Computed values

crystal	space group	system	functional	remark	result
CoTmCsS3	Cmcm	300 K	r2SCAN+rVV10	-	lattice thermal conductivity κL in the a direction 4.6 W m-1 K-1; κL,b 0.99 W m-1 K-1; lattice thermal conductivity along the c axis 2.5 W m-1 K-1
SrLuCuS3	Cmcm	-	r2SCAN meta-GGA	without LO-TO splitting	highest-frequency Γ mode without LO–TO splitting 308 1/cm
Zn4B6O12S	I-43m	-	r2SCAN meta-GGA	-	average linear CTE at 100 K 0.6 ppm/K; average linear CTE at 200 K 1.9 ppm/K; average linear CTE at room temperature 3.2 ppm/K; average linear CTE at 400 K 4.2 ppm/K; average linear CTE at 500 K 4.9 ppm/K; average linear CTE at 700 K 5.6 ppm/K
half-Heusler SnAuEr	F-43m	-	r2SCAN meta-GGA	without LO-TO splitting	highest-frequency Γ mode without LO–TO splitting 139 1/cm
quadruple perovskite strontium copper titanate	-	-	r2SCAN meta-GGA	-	Sr RMS displacement per axis at 0 K 0.035 Å; Cu RMS displacement per axis at 0 K 0.040 Å; Ti RMS displacement per axis at 0 K 0.043 Å; O RMS displacement per axis at 0 K 0.053 Å
β-NaFeO2-type cadmium germanium nitride	-	-	r2SCAN meta-GGA	-	average Cd vibrational frequency ωav 127 1/cm; average Ge vibrational frequency ωav 275 1/cm; average N vibrational frequency ωav 561 1/cm
SrNiGe	Pnma	-	r2SCAN meta-GGA	-	critical temperature Tc (Coulomb pseudopotential μ* = 0.10) 0.14 K; critical temperature Tc (Coulomb pseudopotential μ* = 0.16) 0.00 K
InZnON	Pca21	600 K	r2SCAN meta-GGA	-	single-grain lattice thermal conductivity κl (a axis, 100 nm grain) 6.6 W m-1 K-1; κL along b in a single 100 nm grain 5.8 W m-1 K-1; lattice thermal conductivity κL of an individual 100 nm crystallite along the c axis 7.7 W m-1 K-1
Ge7Si25	P1	-	r2SCAN + SOC	The undoped crystal's own electrons and holes change the coefficient by 10 μV/K or more up to 10¹⁸ per cm³ at 600 K and up to 10¹⁹ at 900 K, and the second set's often at heavier doping and lower temperature too. Those values hang on the gap, and on giving electrons and holes the same relaxation time. r2SCAN usually makes a gap too narrow. HSE06 gives these bands a gap of 1.03 eV	Seebeck coefficient S of the undoped material in its most conductive direction at 600 K 111 uV/K; Seebeck coefficient S of the undoped material in its most conductive direction at 900 K 58 uV/K; Seebeck coefficient S of the undoped material at 600 K along the axis of second-highest conductivity -62 uV/K; Seebeck coefficient S of the undoped material at 900 K along the axis of second-highest conductivity -2 uV/K; intrinsic thermopower along the third most conductive direction at 600 K -139 uV/K; intrinsic thermopower along the third most conductive direction at 900 K -62 uV/K
barium zirconate	I4/mcm	-	r2SCAN meta-GGA	-	average Ba vibrational frequency ωav 96 1/cm; average Zr vibrational frequency ωav 231 1/cm; average O vibrational frequency ωav 357 1/cm
Cu2YSr2TlO7	P4/mmm	-	HSE06 hybrid DFT	-	high-frequency dielectric constant ε∞ 4.98; optical refractive index 2.23; linear birefringence 0.001; electronic zero-frequency reflectivity R(0) 0.145; electronic polarizability 23.5 Å³ per formula unit
ZnCd4O5	I4	-	r2SCAN meta-GGA	-	dNN(Zn–O) 2.14 Å; dNN(Cd–O) 2.29 Å